La$_{5}$Pd$_{5}$Zn$_{2}$ (C2/m) | r²SCAN | electronic DOS in a window of about ±0.4 eV centered on the Fermi energy: 0.625 states/eV per atom
CaFeO2Cl (C2/m) | PBEsol | electronic DOS in a window of about ±0.4 eV centered on the Fermi energy: 0.411 states/eV per atom | near-E$_{F}$ spin polarization: -43.61 % | max. atomic spin moment m$_{s}$: 3.270 μB
TaFe4Zn (F-43m), neutral Zn vacancy, 24-atom cell | OFR2 | electronic DOS in a window of about ±0.4 eV centered on the Fermi energy: 0.698 states/eV per atom | near-E$_{F}$ spin polarization: 0.00 % | total spin moment m$_{s}$ of the cell: 24.94 μB | max. atomic spin moment m$_{s}$: 1.863 μB
Zr$_{4}$SnSe$_{5}$Te$_{5}$ (P3m1), arsenic replacing tellurium ($\mathrm{As_{Te}}$) (site 5 of 5), 1 in every 15 substituted | HSEsol | electronic DOS in a window of about ±0.4 eV centered on the Fermi energy: 0.162 states/eV per atom
Ca2RuRh3Si4 (P-4m2), Co substituting for Rh (site 2 of 3), 1 in 12 | PBEsol | electronic DOS in a window of about ±0.4 eV centered on the Fermi energy: 0.406 states/eV per atom
Sn$_{3}$Ge$_{11}$ (R3m), neutral germanium vacancy ($\mathrm{V_{Ge}}$) (site 7 of 11), supercell size: 42 atoms | BEEF-vdW | electronic DOS in a window of about ±0.4 eV centered on the Fermi energy: 0.189 states/eV per atom
BaFe$_{2}$Al$_{9}$ (P6/mmm) | r²SCAN | electronic DOS in a window of about ±0.4 eV centered on the Fermi energy: 0.568 states/eV per atom
V$_{3}$Au$_{2}$ (I4/mmm), neutral vanadium vacancy ($\mathrm{Vac_{V}}$) (8-fold site), supercell size: 25 atoms | vdW-DF-C09 | electronic DOS in a window of about ±0.4 eV centered on the Fermi energy: 0.882 states/eV per atom